Compound; Space group; Theory; Bulk modulus B0 [GPa]
La2BC; C2/m; r²SCAN+rVV10; 39
CuSi2P3; Cc, #9; r2SCAN; 105
KTm2Cu3Se5; Cmcm; r2SCAN; 52
CaZr2Pd3; P4/mmm, #123; r2SCAN; 94